Computed values

## (001) tetragonal Zr4Si3Sb5 surface (P-42m, no. 111)
DFT (r2SCAN) results
surface energy: 0.83 J/m2

## (111) cubic Ir2HfMg surface (Fm-3m, no. 225)
DFT (r2SCAN) results
surface energy: 2.65 J/m2